DFT results

[r2SCAN+rVV10] half-Heusler PtSbY: shear modulus = 54 GPa, Young's modulus = 140 GPa
[r2SCAN+rVV10] 1T-TaTe₂ (P3̄m1, #164): shear modulus = 24 GPa, Young's modulus = 60 GPa
[r2SCAN meta-GGA] strontium iron oxide (SrFe₂O₆) (P3̄1m, #162): shear modulus = 52 GPa, Young's modulus = 135 GPa
[r2SCAN meta-GGA] WRu3 (P63/mmc): shear modulus = 176 GPa, Young's modulus = 449 GPa
[r2SCAN+rVV10] cesium bismuth mercury selenide (CsBiHgSe₃) (Cmcm, #63): shear modulus = 15 GPa, Young's modulus = 38 GPa
[r2SCAN meta-GGA] Li2BaBi2 (P4/nmm): shear modulus = 17 GPa, Young's modulus = 44 GPa
[r2SCAN+rVV10] As₄Ga₂SiZn (I4̄2m, #121): shear modulus = 48 GPa, Young's modulus = 120 GPa
[r2SCAN meta-GGA] zirconium aluminum germanide (Zr₄AlGe₇) (I4̄m2, #119): shear modulus = 83 GPa, Young's modulus = 202 GPa